{"formula": "half-Heusler TiCoAs", "sg": "F-43m", "case": "neutral Ti vacancy, 24-atom cell, from the pure elements", "xc": "PW91", "defect formation energy [eV]": 3.88}
{"formula": "La5YO9", "sg": "P3m1", "case": "point defect Vac(La)^0 (site 5 of 5), 45-atom cell, chemical potentials of the pure elements", "xc": "SevenNet-l3i5 (machine-learned potential)", "defect formation energy [eV]": 11.41}
{"formula": "Ba2HfZrO6", "sg": "P4/mmm", "case": "point defect Vac(O)^0 (next to 2 Hf), 30-atom cell, chemical potentials of the pure elements", "xc": "MACE-MPA-0 (machine-learned potential)", "defect formation energy [eV]": 6.41}
{"formula": "BiSbTe2", "sg": "P3m1", "case": "point defect Vac(Bi)^0 (site 1 of 3), 36-atom cell, chemical potentials of the pure elements", "xc": "PBE+D3", "remark": "doubtful: it includes the strain energy of another functional's geometry", "defect formation energy [eV]": 1.67}
{"formula": "BaSrRu2O6", "sg": "Imm2", "case": "point defect Vac(Ru)^0, 30-atom cell, chemical potentials of the pure elements", "xc": "DFT-r2SCAN", "remark": "doubtful: it includes the strain energy of another functional's geometry", "defect formation energy [eV]": 1.83}
{"formula": "NiAs-type PtBi", "sg": "P63/mmc", "case": "neutral Bi interstitial, 32-atom cell, Pt-rich", "xc": "PET-OMat-S (machine-learned potential)", "defect formation energy [eV]": 3.29}
{"formula": "TiSnS2Te2", "sg": "P3m1", "case": "point defect S(i)^0, 24-atom cell, chemical potentials of the pure elements", "xc": "PET-OMat-S (machine-learned potential)", "remark": "doubtful: it includes the strain energy of another functional's geometry", "defect formation energy [eV]": -0.05}
{"formula": "La2NiZnSb4", "sg": "P-4m2", "case": "point defect Vac(Zn)^0, 32-atom cell, chemical potentials of the pure elements", "xc": "DFT-PBE", "defect formation energy [eV]": 0.07}
{"formula": "TiTaNbC3", "sg": "I4mm", "case": "point defect Vac(Ti)^0, 30-atom cell, chemical potentials of the pure elements", "xc": "DFT-PBE", "remark": "doubtful: it includes the strain energy of another functional's geometry", "defect formation energy [eV]": 5.76}
{"formula": "NbWS2Te2", "sg": "P-6m2", "case": "neutral W-on-Te antisite, 24-atom cell, from the pure elements", "xc": "optB88-vdW", "remark": "doubtful: it includes the strain energy of another functional's geometry", "defect formation energy [eV]": 2.28}
{"formula": "Li3Ag", "sg": "Fm-3m", "case": "point defect H(i)^0, Ag-rich limit, 32-atom supercell", "xc": "DFT-PBEsol", "defect formation energy [eV]": -0.29}
{"formula": "TaNbO3", "sg": "Cm", "case": "point defect Vac(O)^0 (next to 1 Nb and 2 Ta), 30-atom cell, chemical potentials of the pure elements", "xc": "DFT-PBEsol", "defect formation energy [eV]": 5.80}
{"formula": "Co2NiSi6", "sg": "P-3m1", "case": "point defect N(i)^0, 36-atom cell, chemical potentials of the pure elements", "xc": "SevenNet-0 (machine-learned potential)", "remark": "doubtful", "defect formation energy [eV]": 0.96}
{"formula": "BiSb3SeTe5", "sg": "Cm", "case": "point defect Sb(i)^0, 30-atom cell, chemical potentials of the pure elements", "xc": "rSCAN", "remark": "doubtful: it includes the strain energy of another functional's geometry", "defect formation energy [eV]": 3.10}
{"formula": "Ga2AlAs2Sb", "sg": "P3m1", "case": "point defect Sb(i)^0, 24-atom cell, chemical potentials of the pure elements", "xc": "PBEsol+D3(BJ)", "remark": "doubtful: it includes the strain energy of another functional's geometry", "defect formation energy [eV]": 2.34}
{"formula": "ThRhGa", "sg": "P31m", "case": "neutral Ga-on-Rh antisite (next to 3 Ga and 6 Th), 27-atom cell, from the pure elements", "xc": "DFT-r2SCAN", "defect formation energy [eV]": 1.23}
{"formula": "CSi5N8", "sg": "I-4", "case": "point defect Vac(Si)^0 (site 2 of 2), 56-atom cell, chemical potentials of the pure elements", "xc": "MACE-MPA-0 (machine-learned potential)", "defect formation energy [eV]": 8.45}
{"formula": "ordered Ge0.5Si2.5N4", "sg": "Pm", "case": "point defect Ar(i)^0, 28-atom cell, chemical potentials of the pure elements", "xc": "DFT-r2SCAN", "defect formation energy [eV]": 3.29}
{"formula": "ordered GeS1.75Se0.25", "sg": "R3m", "case": "point defect Vac(S)^0 (site 2 of 3), 24-atom cell, chemical potentials of the pure elements", "xc": "DFT-r2SCAN", "remark": "doubtful: it includes the strain energy of another functional's geometry", "defect formation energy [eV]": 1.06}
{"formula": "Sn2GeSiO8", "sg": "Cmm2", "case": "point defect Vac(O)^0 (site 3 of 4), 24-atom cell, chemical potentials of the pure elements", "xc": "revTPSS", "remark": "doubtful: it includes the strain energy of another functional's geometry", "defect formation energy [eV]": 4.19}
{"formula": "W2S3Se", "sg": "P3m1", "case": "neutral Se-on-S antisite (site 2 of 3), 24-atom cell, from the pure elements", "xc": "PBE+D3(BJ)", "defect formation energy [eV]": 0.62}
{"formula": "In4Ga2P3As3", "sg": "Cm", "case": "neutral P-on-Ga antisite (next to 1 As and 3 P), 36-atom cell, from the pure elements", "xc": "PET-OMat-S (machine-learned potential)", "defect formation energy [eV]": 2.12}
{"formula": "ordered Sn0.125Si0.875C", "sg": "Pm", "case": "point defect H(i)^0, 32-atom cell, chemical potentials of the pure elements", "xc": "MACE-MPA-0 (machine-learned potential)", "defect formation energy [eV]": 1.32}
{"formula": "ordered Sn0.1Si0.4Ge0.5", "sg": "I-4m2", "case": "point defect F(i)^0, 30-atom cell, chemical potentials of the pure elements", "xc": "PET-MAD-S 1.6 (machine-learned potential)", "defect formation energy [eV]": -1.98}
{"formula": "ZrTi2C3", "sg": "P-3m1", "case": "neutral C vacancy (next to 3 Ti and 3 Zr), 24-atom cell, from the pure elements", "xc": "DFT-r2SCAN", "defect formation energy [eV]": 1.30}
{"formula": "Ga2AlPAs2", "sg": "Imm2", "case": "point defect Al(Ga)^0, 30-atom cell, chemical potentials of the pure elements", "xc": "PBEsol+D3", "remark": "doubtful: it includes the strain energy of another functional's geometry", "defect formation energy [eV]": -0.26}
{"formula": "SnSi3O8", "sg": "C2/m", "case": "neutral O vacancy (next to 2 Si and 1 Sn), 48-atom cell, from the pure elements", "xc": "DFT-PBEsol", "defect formation energy [eV]": 4.67}
{"formula": "AgInTe2", "sg": "R3m", "case": "neutral In vacancy, 28-atom cell, from the pure elements", "xc": "PET-OMAD-S (machine-learned potential)", "defect formation energy [eV]": 1.51}
{"formula": "TiSi5C6", "sg": "P3m1", "case": "point defect Si(C)^0 (site 4 of 6), 48-atom cell, chemical potentials of the pure elements", "xc": "DFT-PBE", "remark": "doubtful: it includes the strain energy of another functional's geometry", "defect formation energy [eV]": 4.39}
{"formula": "GaIn3N4", "sg": "P-43m", "case": "neutral In interstitial, 32-atom cell, from the pure elements", "xc": "DFT-r2SCAN", "defect formation energy [eV]": 6.04}
{"formula": "Hf2TiC3", "sg": "P-3m1", "case": "point defect Vac(Ti)^0, 24-atom cell, chemical potentials of the pure elements", "xc": "WC", "remark": "doubtful: it includes the strain energy of another functional's geometry", "defect formation energy [eV]": 9.37}
{"formula": "Ga3AlP3As", "sg": "R3m", "case": "neutral Ga vacancy (site 3 of 3), 32-atom cell, from the pure elements", "xc": "revPBE", "remark": "doubtful: it includes the strain energy of another functional's geometry", "defect formation energy [eV]": 4.04}